Simulation summary

According to r2SCAN, cubic CaPb3 [No. 221] has a G-modulus of 19 GPa and an E-modulus of 50 GPa.

At the r2SCAN level, monoclinic ThBPO3N2 [No. 14] shows a G-modulus of 89 GPa and an E-modulus of 229 GPa.

According to r2SCAN, tetragonal YCr4C4 [No. 137] has a G-modulus of 73 GPa and an E-modulus of 189 GPa.

According to r2SCAN, trigonal ZnHfTeO6 [No. 149] has a G-modulus of 44 GPa and an E-modulus of 119 GPa.

According to r2SCAN, trigonal TiO2 [No. 162] has a G-modulus of 114 GPa and an E-modulus of 291 GPa. Experimentally, TiO2 (P42/mnm) has a shear modulus of 111.5 GPa (polycrystal, 298 K, density 4250 kg/m3, read from graph). Experimentally, TiO2 (rutile, P42/mnm) has a Young's modulus of 283 GPa (ceramic).

According to r2SCAN, cubic NaTi7N8 [No. 225] has a G-modulus of 199 GPa and an E-modulus of 478 GPa.

At the r2SCAN level, tetragonal NaAgBeSiS4 [No. 82] shows a G-modulus of 19 GPa and an E-modulus of 53 GPa.

According to PBEsol, tetragonal Cs2Ni2Cu4P5 [No. 139] has a G-modulus of 29 GPa and an E-modulus of 74 GPa.